Calculated properties

Na₃MoO₄Br in P4/nmm, element: Na, temperature: 600, vacancies: 2
functional: PET-MAD, by classical dynamics
log10 of Na's tracer diffusion coefficient (or its upper limit) at 600 K with 2% of its sites empty, in dynamics under a universal potential: -6.29 cm²/s
log10 of Na's ionic conductivity (or its upper limit) at 600 K with 2% of its sites empty, in dynamics under a universal potential: -1.42 S/cm
activation energy of Na's diffusion with 2% of its sites empty, in dynamics under a universal potential: 0.25 eV

NaGa₂F₇ in Imma, element: Na, temperature: 600, vacancies: 2
functional: PET-MAD, by classical dynamics
remark: an upper limit
log10 of Na's tracer diffusion coefficient (or its upper limit) at 600 K with 2% of its sites empty, in dynamics under a universal potential: -6.74 cm²/s
log10 of Na's ionic conductivity (or its upper limit) at 600 K with 2% of its sites empty, in dynamics under a universal potential: -2.40 S/cm

NaMoSbO₆ in Ima2, element: Na, temperature: 600, vacancies: 2
functional: PET-MAD, by classical dynamics
remark: an upper limit
log10 of Na's tracer diffusion coefficient (or its upper limit) at 600 K with 2% of its sites empty, in dynamics under a universal potential: -7.24 cm²/s
log10 of Na's ionic conductivity (or its upper limit) at 600 K with 2% of its sites empty, in dynamics under a universal potential: -2.90 S/cm

Na4BaO3 in C2/m, element: Na, temperature: 600, vacancies: 2
functional: PET-MAD, by classical dynamics
log10 of Na's tracer diffusion coefficient (or its upper limit) at 600 K with 2% of its sites empty, in dynamics under a universal potential: -5.70 cm²/s
log10 of Na's ionic conductivity (or its upper limit) at 600 K with 2% of its sites empty, in dynamics under a universal potential: -0.23 S/cm
activation energy of Na's diffusion with 2% of its sites empty, in dynamics under a universal potential: 0.25 eV

sodium tetrafluoroaluminate in C2/m, element: Na, temperature: 600, vacancies: 2
functional: PET-MAD, by classical dynamics
remark: an upper limit
log10 of Na's tracer diffusion coefficient (or its upper limit) at 600 K with 2% of its sites empty, in dynamics under a universal potential: -5.45 cm²/s
log10 of Na's ionic conductivity (or its upper limit) at 600 K with 2% of its sites empty, in dynamics under a universal potential: -0.87 S/cm